Within LDA, ordered In0.5Ga0.5Se in Fd-3m is found to have a near-Fermi-level density of states (DOS, window half-width ≈ 0.4 eV) of 0.323 states/eV per atom. Within OFR2, Ti4MoGa in P4/mcc is found to have a near-Fermi-level density of states (DOS, window half-width ≈ 0.4 eV) of 1.224 states/eV per atom.